Computed values

crystal  space group  case  theory  remark  surface energy [J m-2]
tetragonal FeZr₃  P4/mmm, tetragonal  (110) surface plane, slab thickness = 4.5 Å  EAM (force field)  -  1.8
cubic barium hexaboride  Pm3̄m, cubic  (311) surface plane, slab thickness = 3.8 Å  HSE12s  doubtful: it includes the strain energy of another functional's geometry  2.1
rhombohedral AuNb₂C  R3m, rhombohedral  (112̄0) surface plane, slab thickness = 9.4 Å  r²SCAN  -  2.3
rhombohedral Ge₆SiC  R3m, rhombohedral  (112̄0) surface plane, slab thickness = 7.6 Å  HSE  doubtful: it includes the strain energy of another functional's geometry  0.8
tetragonal AlPtLaSi₂  I4mm, tetragonal  (100) surface plane, slab thickness = 6.5 Å  r2SCAN+SOC  -  1.1
tetragonal lithium aluminum selenide  I4̄2d, tetragonal  (110) surface plane, slab thickness = 4.1 Å  HSE  -  0.3
monoclinic AlGaS₂Se  Cm, monoclinic  (010) surface plane, slab thickness = 5.6 Å  PET-OMat-S+D3(BJ) (machine-learned potential)  doubtful: the cells may differ in a second way, such as a distortion that only some of them made, so their differences needn't come from the stated change  0.7
monoclinic Ni₅Pt₄  C2/m, monoclinic  (110) surface plane, slab thickness = 10.0 Å  SevenNet-l3i5 (machine-learned potential)  -  2.2
monoclinic AlInTe₃  Cc, monoclinic  (010) surface plane, slab thickness = 12.9 Å  GGA-PBEsol  -  0.4
tetragonal GaPdRuZr  I4̄m2, tetragonal  (100) surface plane, slab thickness = 6.3 Å  HSEsol  doubtful: it includes the strain energy of another functional's geometry  2.3
tetragonal ordered CdSe₀.₅Te₀.₅  P4/nmm, tetragonal  (100) surface plane, slab thickness = 4.2 Å  r²SCAN  -  0.3
LaZrNbN3  P21/m  (100) surface, 11.2 Å film  mBEEF  doubtful: it includes the strain energy of another functional's geometry  2.0
orthorhombic TaTi₃  Imm2, orthorhombic  (100) surface plane, slab thickness = 8.4 Å  SOGGA  doubtful: it includes the strain energy of another functional's geometry  2.3
orthorhombic AlCuCa  Pnma, orthorhombic  (100) surface plane, slab thickness = 7.0 Å  HSE  doubtful: it includes the strain energy of another functional's geometry  1.0
tetragonal Hg₂Cd₃S₄Se  I4̄m2, tetragonal  (100) surface plane, slab thickness = 6.3 Å  GGA-PBEsol  -  0.4
orthorhombic AgSbSe  Pnma, orthorhombic  (010) surface plane, slab thickness = 10.7 Å  MS-B86bl  doubtful: it includes the strain energy of another functional's geometry  0.3
hexagonal Y₂CS  P6₃/mmc, hexagonal  (112̄0) surface plane, slab thickness = 3.7 Å  DFT-LDA  doubtful: it includes the strain energy of another functional's geometry  1.3
MgLa2  Cmcm  (001) surface, 11.4 Å film  PBEsol+D3(BJ)  doubtful: it includes the strain energy of another functional's geometry  1.1
V2ZnN  P63/mmc  (10-10) surface, 5.0 Å film  HISS  doubtful: it includes the strain energy of another functional's geometry  2.1
tetragonal ordered Hf₀.₅Ti₀.₅B₂  I4̄m2, tetragonal  (100) surface plane, slab thickness = 8.0 Å  SCAN+rVV10  doubtful: it includes the strain energy of another functional's geometry  4.0
cubic CoKRb₂H₆  Fm3̄m, cubic  (110) surface plane, slab thickness = 8.8 Å  r²SCAN  -  0.5
anti-K2NiF4-type K₄OBr₂  -  (100) surface plane, slab thickness = 7.7 Å  HSEsol+SOC  doubtful: it includes the strain energy of another functional's geometry  0.2
monoclinic Al₂InSb₃  Cc, monoclinic  (010) surface plane, slab thickness = 20.0 Å  HISS+SOC  doubtful: it includes the strain energy of another functional's geometry  0.6
trigonal Al₃Ni₂Pt  P3̄m1, trigonal  (101̄0) surface plane, slab thickness = 7.2 Å  HSE  doubtful: it includes the strain energy of another functional's geometry  1.8